First-principles data

We ran transition-state theory on r2SCAN+rVV10 (no better than guessing on published processes) on the initial uptake of MoCl5 after the inhibitor diethyl disulfide (100 Pa; a full layer wherever it stays) on bare W(110) versus amorphous Si3N4 with 4.3 NH2 and 4.3 NH per nm² (precursor at 10 Pa) (remark: this method missed its lab check on sticking probabilities; first steps on ideal surfaces, not a film's selectivity; one patch of a glass that a learned potential made; the slab has a lower form; this approach missed its lab check on selectivity; uptake on Si3N4 may be too high; uptake on W(110) is rough) and found that its base-10 logarithm of the uptake rate on W(110) relative to Si3N4 at 250 °C is 0.0, its base-10 logarithm of the uptake rate on W(110) relative to Si3N4 at 400 °C is 0.1 and its base-10 logarithm of the uptake rate on W(110) relative to Si3N4 at 550 °C is 0.5.